Simulation summary

PtPd3Ag2 intermetallic (space group P21/m, #11) / EAM (force field) / lowest optical phonon frequency at Γ (imaginary shown as negative) 55.32 cm^-1
Pt2AuAg8 intermetallic (space group C2/m, #12) / EAM (force field) / lowest optical phonon frequency at Γ (imaginary shown as negative) 60.58 cm^-1
AuInBi intermetallic (space group P63mc, #186) / DFT (PBEsol) / lowest optical phonon frequency at Γ (imaginary shown as negative) 28.11 cm^-1
PtAgBi2 intermetallic (space group P-3m1, #164) / DFT (PBEsol) / lowest optical phonon frequency at Γ (imaginary shown as negative) 75.56 cm^-1
CaZnSn intermetallic (space group Pnma, #62) / DFT (PBEsol) / lowest optical phonon frequency at Γ (imaginary shown as negative) 65.81 cm^-1
Sc6Zn5Sn (space group Cmmm) / DFT (PBEsol) / lowest optical phonon frequency at Γ (imaginary shown as negative) 44.30 cm^-1
Au2SnBi intermetallic (space group P-6m2, #187) / PET-OMAD-S (machine-learned potential) / lowest optical phonon frequency at Γ (imaginary shown as negative) 55.12 cm^-1
ScRhPtSn intermetallic (space group I-4m2, #119) / PET-MAD-S 1.6 (machine-learned potential) / lowest optical phonon frequency at Γ (imaginary shown as negative) 80.36 cm^-1